First-principles data

Crystal  Symmetry  System  Method  Remark  Result
Mg2CdZnO4  Pm  neutral v_Mg center (site 1 of 4), 32-site supercell  r²SCAN  -  net spin magnetization integrated over the cell 2 Bohr magnetons; largest on-site spin moment 0.546 Bohr magnetons
SnGeO2  P4/nmm  In substituting for Sn, 1 in 8  SCAN+rVV10  -  net spin magnetization integrated over the cell 0.925 Bohr magnetons; largest on-site spin moment 0.189 Bohr magnetons
NaTl2BiI6  R3  Pb substituting for Tl (site 1 of 2), 25% Pb  PBEsol  -  net spin magnetization integrated over the cell 1 Bohr magnetons; largest on-site spin moment 0.351 Bohr magnetons
YCuO3  Pnma  neutral O_i center, 40-site supercell  DD-RSH-CAM  -  net spin magnetization integrated over the cell 2 Bohr magnetons
Sc6WO12  R-3  Na substituting for Sc, 16.7% Na  SCAN  -  net spin magnetization integrated over the cell 2 Bohr magnetons; largest on-site spin moment 0.622 Bohr magnetons
calcium orthovanadate  C2/m  K_Ca center (site 1 of 2), 8.33% K doping  HSE06  doubtful  net spin magnetization integrated over the cell 0.999 Bohr magnetons
Zn4S3Se  R3m  Cu substituting for Zn (site 3 of 4), 1 in 16  PBEsol  doubtful  net spin magnetization integrated over the cell 0.471 Bohr magnetons; largest on-site spin moment 0.139 Bohr magnetons
BiAlB2O6  C2  Cd_Al center, 1/4 substitution  LDA  -  net spin magnetization integrated over the cell 1 Bohr magnetons; largest on-site spin moment 0.141 Bohr magnetons
y-yttrium pyrosilicate  -  Ta_Y center, 1/8 substitution  r²SCAN  -  net spin magnetization integrated over the cell 2 Bohr magnetons
Cd3AsCl2Br  Pm  S_Cl center (2-fold site), 1/8 substitution  PBEsol  doubtful  net spin magnetization integrated over the cell 0.330 Bohr magnetons; largest on-site spin moment 0.046 Bohr magnetons
Hf2ZrS4Se2  -  neutral v_S center (site 3 of 4) in a sheet, 27-site supercell  LDA  doubtful  net spin magnetization integrated over the cell 0.469 Bohr magnetons; largest on-site spin moment 0.058 Bohr magnetons
γ-H4NI  -  S_I center, 1/8 substitution  optB86b-vdW  -  net spin magnetization integrated over the cell 1.001 Bohr magnetons; largest on-site spin moment 0.444 Bohr magnetons
inverse Heusler Fe2CoGe  -  Be_Co center, 1/8 substitution  r²SCAN  doubtful  net spin magnetization integrated over the cell 45.65 Bohr magnetons
Ca2MnBr6  -  S substituting for Br (next to 2 Ca and 1 Mn) in a sheet, 1 in 18  PBEsol  -  net spin magnetization integrated over the cell 14 Bohr magnetons; largest on-site spin moment 4.479 Bohr magnetons
CdZnSSe  R3m  neutral v_Zn center (site 2 of 4), 48-site supercell  PBEsol  doubtful: the moment doesn't fit the electron count, so bands are partly filled on this k-mesh  net spin magnetization integrated over the cell 0.750 Bohr magnetons; largest on-site spin moment 0.188 Bohr magnetons
chalcopyrite silver aluminium selenide  -  vanadium replacing Ag, 25% V doping  DD-RSH-CAM  -  net spin magnetization integrated over the cell 4 Bohr magnetons; largest on-site spin moment 3.139 Bohr magnetons
AgIn3As2Te2  P-4m2  Sn substituting for In (next to 2 As and 2 Te), 1 in 12  B1WC  doubtful  net spin magnetization integrated over the cell 0.999 Bohr magnetons
Na2TlBiI6  R3  neutral v_Na center (site 1 of 2), 30-site supercell  MVS  doubtful: the moment doesn't fit the electron count, so bands are partly filled on this k-mesh  net spin magnetization integrated over the cell 0.783 Bohr magnetons; largest on-site spin moment 0.227 Bohr magnetons
Ge3SiC4  P-6m2  neutral Ge vacancy (site 1 of 2), 32-atom cell  r2SCAN+D3(BJ)  -  net spin magnetization integrated over the cell 4 Bohr magnetons; largest on-site spin moment 0.816 Bohr magnetons
CrAl7  Fm-3m  neutral v_Al center (next to 10 Al and 2 Cr), 32-site supercell  r²SCAN  doubtful  net spin magnetization integrated over the cell 13.93 Bohr magnetons
BaSr3O4  Pm-3m  As_O center (next to 6 Sr), 1/16 substitution  PBEsol  -  net spin magnetization integrated over the cell 1 Bohr magnetons
CaMgGe  P4/nmm  As substituting for Ge, 1 in 8  TM  doubtful  net spin magnetization integrated over the cell 0.199 Bohr magnetons; largest on-site spin moment 0.008 Bohr magnetons
Rb2K2CdP2  R-3m  Sr_Rb center, 1/8 substitution  r²SCAN  doubtful: the moment doesn't fit the electron count, so bands are partly filled on this k-mesh  net spin magnetization integrated over the cell 0.750 Bohr magnetons; largest on-site spin moment 0.056 Bohr magnetons
2H-WS2  P63/mmc  Zn substituting for W, 1 in 8  r2SCAN+D3(BJ)  doubtful: the moment doesn't fit the electron count, so bands are partly filled on this k-mesh  net spin magnetization integrated over the cell 0.559 Bohr magnetons; largest on-site spin moment 0.149 Bohr magnetons